Computed values

With rev-vdW-DF2, we obtain for the reaction Ru(tmm)* → Ru(CH2C(CH)CH2)* + H* on Ru(0001) precovered with 11.8 O per nm² (1.02 nm² cell, tmm: trimethylenemethane) (remark: this method puts whole depositions too far uphill) a reaction energy with each species adsorbed separately of 0.99 eV.

With optB88-vdW//rev-vdW-DF2, we obtain for the reaction Ti(N(CH3)2)2Cl* + Al(CH3)3Cl* → Ti(N(CH3)2)2(CH3)Cl* + Al(CH3)2Cl* on Al-terminated Al3Ti(110) (remark: this method puts whole depositions too far uphill; an adsorbate has partly split) a reaction energy with each species adsorbed separately of -0.10 eV.

Calculations on the surface reaction HI* + O* → OH* + I* on the Si-terminated tetragonal MoSi2(112) surface with r²SCAN+rVV10//rev-vdW-DF2 (remark: not checked against measurements) yield a reaction energy with each species adsorbed separately of -1.94 eV.

With RPBE//rev-vdW-DF2, we obtain for the reaction Si(CH3)2* → SiCH3* + CH3* on Cu(111) (remark: not checked against measurements) a reaction energy with each species adsorbed separately of 0.85 eV.

Calculations on the reaction Mo(C6H6)2 → Mo(C6H6)* + C6H6 at a full inhibitor layer of aniline (bound by aniline + OH* → C6H6N* + H2O; 4.5 per nm²), less one molecule per cell, on amorphous Al2O3 surface with an OH density of 7.2 nm⁻² (A = 1.11 nm² per cell) with rev-vdW-DF2//r²SCAN+rVV10 (remark: not checked against measurements; a structure isn't fully relaxed; one patch of a glass that a learned potential made; the slab has a lower form) yield an E(separated products) − E(separated reactants) of 1.58 eV.

Calculations on CH3CH2I* → CH3CHI* + H* on Rh(111) with optB88-vdW//rev-vdW-DF2 (remark: not checked against measurements) yield a reaction energy with each species adsorbed separately of 1.62 eV.

Calculations on C2H6_ad → 2 CH3_ad on Co/Si-terminated CoSi2(110) with RPBE//rev-vdW-DF2 (remark: not checked against measurements) yield a reaction energy with each species adsorbed separately of 0.15 eV.

Calculations on the reaction CH3CH2C* → CH3CHC* + H* on Si-terminated NiSi2(111) with r²SCAN+rVV10//rev-vdW-DF2 (remark: not checked against measurements) yield a reaction energy with each species adsorbed separately of -0.19 eV.

Calculations on the reaction RuCpEt(CO)2 → Ru(C5H5)Et(CO)* + CO* (RuCpEt(CO)2 = dicarbonyl(cyclopentadienyl)(ethyl)ruthenium) on bare C54-TiSi2(001) (1.57 nm² cell) with optB88-vdW//r²SCAN+rVV10 (remark: not checked against measurements; other bonds change too; the slab has a lower form) yield a reaction energy to the adsorbed products, relative to the separated reactants of -2.47 eV.

With r²SCAN+rVV10//rev-vdW-DF2, we obtain for decomposition of adsorbed SiI3CH2CHCH2 to adsorbed CH2CHCH2 and adsorbed SiI3 on Ni/Si-terminated NiSi(111) (remark: not checked against measurements) a reaction energy with each species adsorbed separately of -1.58 eV.

With RPBE//rev-vdW-DF2, we obtain for the reaction H2O* + I* → HI* + OH* on Ru/Si-terminated CsCl-type RuSi(110) (remark: not checked against measurements) a reaction energy with each species adsorbed separately of 0.99 eV.

With optB88-vdW//rev-vdW-DF2, we obtain for SiH2Cl_ads → SiH2_ads + Cl_ads on silicon-terminated TaSi2(10-12) (remark: not checked against measurements) a reaction energy with each species adsorbed separately of -0.44 eV.

Calculations on the reaction SiN(CH3)2* → N(CH3)2* + Si* on Si-terminated tetragonal WSi2(112) with RPBE//rev-vdW-DF2 (remark: not checked against measurements) yield a reaction energy with each species adsorbed separately of -0.64 eV.

With optB88-vdW//r²SCAN+rVV10, we obtain for the reaction O-H* + SiCl4 → O-SiCl3* + HCl on amorphous SiO2 surface with an OH density of 4.1 nm⁻² (A = 1.45 nm² per cell) (remark: not checked against measurements; one patch of a glass that a learned potential made; the slab has a lower form) a reaction energy to the adsorbed products, relative to the separated reactants of -0.75 eV, an E(separated products) − E(separated reactants) of -0.38 eV and a reaction energy for desorption of the gaseous product of 0.37 eV.

With r²SCAN+rVV10//rev-vdW-DF2, we obtain for the surface reaction Me-amd(ads) + HCOOH(ads) → HMe-amd(ads) + HCOO(ads) on Ni(111) (HMe-amd: N,N'-dimethylacetamidine, Me-amd: N,N'-dimethylacetamidinate) (remark: not checked against measurements) a reaction energy with each species adsorbed separately of -0.54 eV.

Calculations on Si2H6(a) → SiH3SiH2(a) + H(a) on the Ir(111) surface with a preadsorbed fluorine density of 13.6 atoms/nm² (in-plane cell area 1.03 nm²) with rev-vdW-DF2 (remark: not checked against measurements; an adsorbed state may be short-lived; it may split as it lands) yield a reaction energy with each species adsorbed separately of -0.14 eV.